Simulation summary

Compound & Space group & Case & Theory & Remark & Result \\
\hline
isolated Pb adatom on Ti(0001) & - & - & DFT (PBEsol) & the same calculation in r2SCAN+rVV10 missed its lab check on barriers; the program warned about an electronic state & E$_{a}$ for hopping along the fast-diffusion direction 0.036 eV \\
Cl_i in low-density a-InGaZnO$_{4}$ (ρ = 5.24 g/cm³) & - & - & HSE06 (relaxed in HSE06) & a learned potential made the glass; not checked against measurements; a lower hop is often missed; one hop doesn't show how mobile it is & σ over sites of the minimum single-hop migration barrier, Cl at q = -1 0.34 eV \\
baddeleyite (ZrO$_{2}$) & - & point defect $\mathrm{Rh_{Zr}}$, charge 0, spin 1/2, about C1 symmetry, nucleus: Zr with 7 O at 2.06 to 2.28 Å, 3.41 Å from the atom with the most spin & HSE06 hybrid DFT & hardly checked against measurements for such a metal; the isotropic part lacks core polarization & axial hyperfine parameter b of ⁹¹Zr (defined by A∥ = a + 2b) -0.84 MHz \\
β-Ga$_{2}$O$_{3}$ & - & $\mathrm{Fe_{Ga}}$-$\mathrm{Zr_{Ga}}$ pair, charge +1, spin 5/2, on the Ga site with 6 O at a mean 2.00 Å and the Ga site with 6 O at a mean 2.00 Å, about C1 symmetry, nucleus: O with 3 Ga at 1.87 to 2.09 Å and 1 Fe at 2.05 Å, 2.05 Å from the atom with the most spin & r2SCAN on HSE06 geometries & - & nuclear quadrupole coupling constant of ¹⁷O -2.46 MHz; integrated spin magnetization in the atom's Voronoi volume 0.102 electrons \\
wurtzite AlN with Si on 6.25% of the cation sites and compensating vacancies on 2.08% of the cation sites & - & (0001) film at +1% biaxial strain, one quasi-random Al44Si3N48 cell, uniform polarization reversal through the layered hexagonal structure & r2SCAN+rVV10 & - & average anion displacement relative to the cations 1.147 angstrom; anion effective charge Z$_{eff}$ averaged over its displacement -3.00 e \\
aqueous cleavage of the Sn-O bond of SnF$_{3}$-OSi(OH)$_{3}$ (a cluster model of a silicate of Sn) by acid hydrolysis with H$_{3}$O⁺ & - & 3 additional explicit water molecules, 1 M etchant, hydrolysis & r2SCAN-D4/SMD//B3LYP-D4 & this method missed its lab check; the metal has fewer neighbors than in many solids, so may react far more easily than its film; the metal may hold too few waters; ωB97M-V's barriers on metals are below measured ones; forms with a further bridge, which can be much lower, were left out & maximum Gibbs energy rise from the reactants or any minimum to a later transition state at 25 °C 50.6 kJ mol⁻¹; log₁₀(k$_{TST}$/s⁻¹) per bond (25 °C, [etchant] = 1 M) 3.9 \\
zinc blende AlN co-doped with 8.33% Ga and 8.33% Gd on the cation sites & - & 0 GPa, Al$_{40}$Ga$_{4}$Gd$_{4}$N$_{48}$ quasirandom supercell, single configuration & DFT-LDA & not checked against measurements & cell parameter a 4.426 angstrom \\
cubic SrTiO3 (Pm-3m) with Ta on 6.25% of the Ti sites (1.0×10²¹ cm⁻³) & - & periodic array of neutral dopants, at the undoped r2SCAN lattice, no spin-orbit coupling & TASK on r2SCAN geometries & not checked against measurements; forms that distort the whole host were lower & free-electron count per dopant 1 \\
slab model of the tetragonal Hf$_{0.5}$Zr$_{0.5}$O$_{2}$ (112) surface (P42/nmc, free-standing, 8 cation layers) & - & indices defined for lattice constants 3.6, 3.6, 5.2 Å, hafnium and zirconium occupying alternate planes, double-sided adsorption with 2 H$_{2}$O per side in a 37 Å² cell & LDA on r2SCAN+rVV10 geometries & not checked against measurements; it may have no barrier to the lower form; only metastable & E$_{rel}$ w.r.t. monoclinic P21/c bulk and H$_{2}$O(g) at 0 K 118.0 meV per cation \\
rutile MgF2 & P42/mnm & vanadium (V, which isn't a vacancy) on Mg's site & DD-RSH-CAM & this method missed its lab check & lowest stable defect charge state 0.00 e \\
hydroxylated (101) face of α-cristobalite SiO$_{2}$ with 4.9 OH nm⁻² present as single silanols & - & band of the bend of OH bonded to Si (mixed with the Si-O stretch of OH bonded to Si; the higher in wavenumber of 2 such; one mode per cell) at the reacting site after the step In-O-H* + HfCl4 → In-O-HfCl3* + HCl (earlier: InMe3 binds at O-H and loses Me as CH4, then H2O replaces the grafted group's Me with OH, releasing CH4 (twice)), cell area 1.6 nm² & rev-vdW-DF2 & such values missed their lab check in r2SCAN+rVV10; the product may have lower forms & harmonic vibrational wavenumber ν̃ 1034 cm-1 \\
a-InGaZnO (In:Ga:Zn = 2:3:1) & - & In atom (bonded to 6 O; 3.99 Å from the defect) at an O vacancy with one H 2.1 Å away (charge -1; as H on metal; the missing O was bonded to 1 In and 2 Ga; the metals nearest to the vacant site are Ga at 1.6 Å, Ga at 1.6 Å, In at 2.3 Å, Ga at 3.5 Å and Ga at 3.8 Å) & r2SCAN meta-GGA & not checked against measurements; a learned potential made the glass; metals trap two of the electrons, and in HSE06 such forms are almost never as stable as charge +1; without the cell's charged background, about 0.2 eV higher per unit of positive charge; with the core hole its sign may differ & In 1s BE shift (initial state only) vs. mean In BE of the defect-free film 0.14 eV; initial-state ΔBE(In 1s) vs. the same atom without the defect 0.06 eV \\
oxidation of the Si–Ge bond in the SiGe cluster model SiH$_{2}$(GeH$_{3}$)-GeH$_{3}$ by H$_{2}$O$_{2}$ in aqueous solution & - & stepwise oxidative pathway, 1 M etchant, 2 added explicit waters & LC-ωPBE-D3(BJ)/SMD//B3LYP-D4 & this method missed its lab check & relative Gibbs energy of the pre-reactive complex (25 °C, separated reactants as zero) 25.5 kJ mol⁻¹; ΔG‡(TS1) relative to separated reactants (Si–O formation + 2 H transfers, 25 °C) 126.1 kJ mol⁻¹; Gibbs energy of the addition intermediate at 25 °C measured from the isolated reactants 128.0 kJ mol⁻¹; free energy of the second transition state (formation of the Ge-O bond, cleavage of the Si-Ge and O-O bonds and hydrogen transfer) with respect to the isolated reactants at 25 °C 149.6 kJ mol⁻¹; G$_{rel}$ of the product complex (25 °C, reference: infinitely separated reactants) -395.1 kJ mol⁻¹ \\
product complex for the gas-phase ligand-exchange reaction VOCl$_{3}$ + AlH(CH$_{3}$)$_{2}$ → VH(O)Cl$_{2}$ + Al(CH$_{3}$)$_{2}$Cl & - & calculated as a singlet & PBE0-D3(BJ)//ωB97X-D3(BJ) & not checked against measurements & ΔH_298 with respect to the isolated reactants -129.8 kJ mol⁻¹ \\
a-GeSe & - & reaction Ge-Se + HF → Ge-F + H-Se of one molecule with one Ge-Se bond, at the bond with the lowest TS energy found & r2SCAN+rVV10 & barely checked against measurements; a learned potential made the glass; probably about 0.2 eV too low, to judge by coupled cluster on molecules; the attacked bond doesn't fully break & E$_{TS}$ − E(lowest state of the molecule beside the bond) 0.57 eV \\
reaction Mo(CH2CHCH2)Cp(CO)2* + O* → Mo(CH2CHCH)Cp(CO)2* + OH* on Mo(110) precovered with 4.6 O per nm² & - & surface cell area 1.75 nm² & rev-vdW-DF2 & this method missed its lab check on clean surfaces' barriers & activation barrier with respect to the separately adsorbed reactants 1.56 eV \\
HfO2 & Pca21 & N on O's site next to Ti on Hf's site, charge +1, at a 3-fold site of O, C1 symmetry & r2SCAN meta-GGA & - & bond length r(N–O) in the defect centre 1.510 angstrom; total spin magnetic moment 0 μB \\
4H-SiC(000$\bar{1}$) with a single hydrogen atom chemisorbed on each first-layer C atom & - & etch step (*Si)3CH + NF2(g) → (*Si)3C• + NHF2(g) (NF2• taking H), 0.98 nm² surface cell & r2SCAN+rVV10 & on the hexagonally stacked one of this polytype's two terraces & N-H distance at the transition state (a bond that the reaction forms) 1.16 Å; scissile C–H bond length in the transition structure 1.52 angstrom; lower bound for the imaginary wavenumber at the transition state 716 cm-1 \\
Ni-Al compound Ni$_{2}$Al$_{3}$ & P$\bar{3}$m1 & one N atom captured by the Al monovacancy, lowest-energy Al site, N coordinated by 4 Al, one Ni atom moved from its own sublattice to the Al sublattice & PBEsol on rescaled r2SCAN geometries & not checked against measurements; the lowest interstitial has a host atom off its site, which may take a high barrier to reach; in the undisturbed crystal it would dissolve less, bind to vacancies more strongly and perhaps move faster; includes the vacancy's move to another kind of site & ZPE-uncorrected E$_{bind}$(N_i–vacancy) with attraction taken as positive 1.03 eV; N–vacancy binding energy (relative to interstitial N, positive for attraction, with r2SCAN ZPE correction) 1.02 eV \\
amorphous In-Ga-Zn oxide (In:Ga:Zn = 3:1:1) & - & O atom (bonded to 2 In and 1 Ga; 3.18 Å from the defect) at an O vacancy holding one H (charge -1; as H on metal; the missing O was bonded to 2 In and 2 Zn; nearest metals Zn at 1.8 Å, Zn at 1.9 Å, In at 2.1 Å, In at 2.6 Å and Zn at 3.7 Å) & r2SCAN meta-GGA & such values missed their lab check; a learned potential made the glass; it may ionize in a larger cell; metals trap two of the electrons, and in HSE06 such forms are almost never as stable as charge +1 & ¹⁷O C_Q 4.88 MHz; electric-field-gradient (EFG) asymmetry η 0.57 \\
O_i point defect near the interface of a-Al$_{2}$O$_{3}$ on a-InGa$_{3}$Zn$_{2}$O$_{8}$ & - & charge-dependent bonding (+1: 1 Al + 1 O, -2: 4 Al), 3.6 Å within a-Al$_{2}$O$_{3}$ from interface 1 & TASK & one site in one model; the same calculation in HSE06 missed its lab check & (0/-2) charge transition level above the a-InGa$_{3}$Zn$_{2}$O$_{8}$ VBM 1.19 eV \\
β-Si3N4 & P63/m & interstitial Ir, charge 0, spin 1/2, about C1 symmetry, nucleus: Si with 4 N at 1.73 to 1.75 Å, 3.18 Å from the atom with the most spin & r2SCAN on HSE06 geometries & the isotropic part lacks core polarization & A$_{iso}$(²⁹Si) 1.42 MHz; ²⁹Si anisotropic HFCC A$_{aniso}$ (A∥ = A$_{iso}$ + 2A_aniso) -0.45 MHz \\
diamond (C) & - & $\mathrm{Be_{C}}$-$\mathrm{V_{C}}$ pair, M$_{tot}$ = 0 μ_B at q = 0, M$_{tot}$ = 1 μ_B at q = -1 & HISS & such values missed their lab check & vertical emission energy for radiative capture of an electron by the defect in charge state 0 3.48 eV; Franck-Condon photoionization energy for electron release from charge -1 4.21 eV; classical (Franck-Condon) emission energy for radiative hole capture at charge -1 1.81 eV; vertical photoionization energy for hole emission from charge state 0 2.54 eV \\
indium zinc oxide (amorphous, 5 In per 1 Zn) & - & O atom (neighbours Zn at 2.00 Å (which has 4 O), In at 2.10 Å (6 O), In at 2.12 Å (5 O); 3.22 Å from the defect) at an O vacancy holding one H (charge +1; as H on metal; the missing O was bonded to 3 In and 1 Zn; nearest metals In at 2.1 Å, In at 2.2 Å, In at 2.6 Å, Zn at 3.3 Å and In at 3.4 Å) & LAK on r2SCAN geometries & such values missed their lab check; a learned potential made the glass & ¹⁷O C_Q 4.30 MHz; electric-field-gradient (EFG) asymmetry η 0.55 \\